## SiMe3(NMe2) adsorbed on α-cristobalite SiO2(101) with 4.9 OCH3 per nm², 0.61 intact molecules per nm²
rev-vdW-DF2//r2SCAN+rVV10 results
remark: not checked against measurements; at best metastable, as a reacted form is lower in r2SCAN+rVV10
binding energy to the surface (negative if bound): -0.38 eV

## Ru(acac)2(CO)2 adsorbed on Ru(0001) precovered with 23.9 B per nm², 1.59 nm² cell, acac: acetylacetonate
RPBE//rev-vdW-DF2 results
remark: the same calculation in rev-vdW-DF2 missed its lab check on clean surfaces; the surface itself rearranges; the search may have missed a lower arrangement of the layer
ΔE_ads (negative for stable adsorption): 0.12 eV
change in adsorption energy relative to the clean surface (positive = weaker binding): -0.40 eV

## ZrCl4 adsorbed on diamond(111), with one H on each top C atom, coverage 1.14 per nm², intact
r2SCAN+rVV10 results
remark: not checked against measurements
binding energy to the surface (negative if bound): -0.41 eV

## SiH3Cl adsorbed on Si-terminated tetragonal MoSi2(112) precovered with 2.4 (CH3)3CN per nm², 1.65 nm² cell
r2SCAN+rVV10//rev-vdW-DF2 results
remark: the same calculation in rev-vdW-DF2 missed its lab check on clean surfaces
ΔE_ads (negative for stable adsorption): -0.34 eV

## atomic I adsorbed on Si-terminated TaSi2(10-12) precovered with 7.9 Si per nm², 1.53 nm² cell
optB88-vdW//rev-vdW-DF2 results
remark: the same calculation in rev-vdW-DF2 missed its lab check on clean surfaces; the surface itself rearranges
ΔE_ads (negative for stable adsorption): -2.53 eV
change in adsorption energy relative to the clean surface (positive = weaker binding): 0.22 eV

## Si3H8 adsorbed on the I-precovered Si-terminated C54-TiSi2(111) surface (5.9 I/nm²), A = 1.36 nm²
RPBE//rev-vdW-DF2 results
remark: the same calculation in rev-vdW-DF2 missed its lab check on clean surfaces; it may split as it lands; the layer has a lower arrangement that the search missed
ΔE_ads (negative for stable adsorption): 0.46 eV

## adsorbed CH3N(CH3)CH2C(CH3)O on Al-terminated Ni2Al3(10-11)
optB88-vdW//rev-vdW-DF2 results
remark: the same calculation in rev-vdW-DF2 missed its lab check
ΔE_ads (negative for stable adsorption): -3.31 eV
energy of formation from CH4(g), H2O(g), NH3(g) and H2(g): 2.03 eV

## SiMe3Cl adsorbed on hydroxylated α-Al2O3(1-102), with 4.1 terminal OH and 4.1 bridging OH per nm², 0.82 intact molecules per nm²
ωB97M-V//r2SCAN+rVV10 results
remark: not checked against measurements; at best metastable, as a reacted form is lower in r2SCAN+rVV10
binding energy to the surface (negative if bound): -0.62 eV

## octafluorocyclobutane adsorbed on Si(111), with one Cl on each top Si atom, 0.87 intact molecules per nm²
ωB97M-V//r2SCAN+rVV10 results
remark: not checked against measurements
binding energy to the surface (negative if bound): -0.28 eV

## NH2 on MgO(111) after fluorination, bearing 13.1 bridging F per square nanometre, 1.09 intact molecules per nm²
r2SCAN+rVV10 results
remark: not checked against measurements
binding energy to the surface (negative if bound): -0.13 eV

## Co(Me-amd)2 adsorbed on Co/Si-terminated CoSi(100) precovered with 5.1 CH3 per nm², 1.56 nm² cell, Me-amd: N,N'-dimethylacetamidinate
r2SCAN+rVV10//rev-vdW-DF2 results
remark: the same calculation in rev-vdW-DF2 missed its lab check on clean surfaces; the energy of spin polarization is rev-vdW-DF2's; the slab's lower magnetic state isn't used; may be bound too weakly, as this method favours another spin
ΔE_ads (negative for stable adsorption): -2.89 eV
change in adsorption energy relative to the clean surface (positive = weaker binding): 2.09 eV

## MeCpH adsorbed on Si-terminated HfSi(210) (axes b < c < a), MeCpH: 1-methylcyclopentadiene
RPBE//rev-vdW-DF2 results
remark: the same calculation in rev-vdW-DF2 missed its lab check
ΔE_ads (negative for stable adsorption): 0.10 eV
E_f (vs. CH4(g), H2(g)): 7.23 eV

## adsorbed HBr on Si-terminated NbSi2(10-12) carrying 6.5 pre-adsorbed Br per nm², A = 1.53 nm²
RPBE//rev-vdW-DF2 results
remark: the same calculation in rev-vdW-DF2 missed its lab check on clean surfaces; the surface itself rearranges
ΔE_ads (negative for stable adsorption): 0.04 eV
change in adsorption energy relative to the clean surface (positive = weaker binding): 0.00 eV

## SiH2I2 on Ni/Si-terminated NiSi(111) in the presence of preadsorbed CH2CHCH2 (1.7 × 10¹⁴ cm⁻²), A = 1.16 nm²
RPBE//rev-vdW-DF2 results
remark: the same calculation in rev-vdW-DF2 missed its lab check on clean surfaces; an adsorbed state may be short-lived; it may split as it lands
ΔE_ads (negative for stable adsorption): 0.33 eV

## HCl on Al/Co-terminated CoAl(110) with 7.7 preadsorbed Cl atoms/nm², A = 0.91 nm²
r2SCAN+rVV10//rev-vdW-DF2 results
remark: the same calculation in rev-vdW-DF2 missed its lab check on clean surfaces; the slab's lower magnetic state isn't used
ΔE_ads (negative for stable adsorption): -0.23 eV
change in adsorption energy relative to the clean surface (positive = weaker binding): 0.03 eV

## CH3OH on acac-precovered Ir(111) (3.1 acac/nm²), 1.61 nm² cell, acac: acetylacetonate
RPBE//rev-vdW-DF2 results
remark: the same calculation in rev-vdW-DF2 missed its lab check on clean surfaces; the layer has a lower arrangement that the search missed; the search may have missed a lower arrangement of the layer
ΔE_ads (negative for stable adsorption): 0.07 eV